Computed values

When monoclinic Y8CoCu2 in C2/m, no. 12 is calculated with r2SCAN, the V/N is 25.9 A^3/atom.
We ran r2SCAN on orthorhombic FeRuP2 in Pmc21, no. 26 and found that its V/N is 12.4 A^3/atom.
We ran r2SCAN on rhombohedral IrPt2Cu in R-3m, no. 166 and found that its (ρλ)_max (worst transport axis) is 14.4 ×10⁻¹⁶ Ω m².
We ran r2SCAN on orthorhombic Ni3Pd3Sn2 in Pmmm, no. 47 and found that its R(450 nm) is 59 %, its R(550 nm) is 67 %, its R(633 nm) is 68 % and its R(650 nm) is 68 %.
We ran HSE06 on rhombohedral MgNi4O8 in R-3m, no. 166 and found that its max abs(m) in Ni atomic spheres is 1.73 μ_B.
We ran r2SCAN on cubic W12SiB6 in Im-3, no. 204 and found that its V/N is 12.3 A^3/atom.
We ran r²SCAN shifted to the HSE06 gap on InGeO3 in P-31m and found that its n(0) is 1.90, its high-frequency relative permittivity is 3.62, its refractive index n (λ = 589 nm) is 1.96, its Δn (long-wavelength limit) is 0.056, its birefringence at 589 nm is 0.105 and its Abbe value is 19.
We ran r2SCAN on Mg8Zn3Ga2 in Cmmm and found that its Re εr at 633 nm wavelength is -7.5 and its imaginary relative permittivity (2nk) at 633 nm is 28.